Calculated properties

Within MACE-MPA-0 (machine-learned potential), CuSnO2 in I4mm is found to have a bulk modulus B of 105 GPa.

Re4S4SeTe3 in Pm, No. 6 was studied in optB88-vdW, where its density of states N(E) averaged over approximately EF ± 0.4 eV equals 0.298 states/eV per atom.

Within PET-OMat-S+D3(BJ) (machine-learned potential), In3Al3P4As2 in Cm, No. 8 is found to have an elastic Debye temperature θD of 339.5 K.

As measured, SnO2 (P42/mnm) has a band gap of 3.6 eV (rutile, direct, low temperature). rutile SnO2 in P4_2/mnm, No. 136 was studied in GW (G0W0@PBE), where its calculated minimum direct band gap equals 2.519 eV.

Ni2Ge in P63/mmc (at 10 GPa) was studied in PET-MAD-S 1.6 (machine-learned potential), where its mean atomic volume equals 10.9 Å³/atom.

Within vdW-DF-C09, Ti3C2 MXene in P6_3/mmc, No. 194 is found to have a density of states N(E) averaged over approximately EF ± 0.2 eV of 0.357 states/eV per atom.

In experiments on NiCl2 (R-3m), the ordered moment is 2.11 μB (CdCl2 type, for Ni). Within LDA, CdCl2-type NiCl2 is found to have a maximum site-projected spin moment of 1.416 Bohr magnetons.

An atomically thin sheet of GeO2 was studied in HSE06, where its EA equals 4.97 eV.

Measurements on MgF2 (P42/mnm) find a = 4.621, c = 3.05 Å (sellaite, rutile type, 291 K, X-ray diffraction) and a density of 3.18 g/cm³ (Irtran-1). rutile MgF2 in P42/mnm was studied in PBEsol, where its a-axis length equals 4.625 Å, its c equals 3.055 Å, its density ρ equals 3.166 g/cc, its average nearest-neighbor distance equals 1.984 Å, its minimum distance from Mg to its nearest neighbors equals 1.984 Å and its maximum distance from Mg to its first-shell neighbors equals 1.997 Å.

Cd2Hg2S3Te in P3m1, No. 156 was studied in PET-OMat-S (machine-learned potential), where its mean atomic volume equals 28.9 Å³/atom.

Within PBEsol, CdMnSSe in Cm, No. 8 (shear strain of +2.4% between the [010] and [001] directions) is found to have a net spin moment of 0.00 μB/atom.

InGaN2 in Cm, No. 8 (+1.5% [010] uniaxial strain) was studied in PET-OMat-S (machine-learned potential), where its total energy per atom referenced to zero strain equals 1.930 meV per atom and its uniaxial stress (+ tensile, − compressive) equals 2.931 GPa.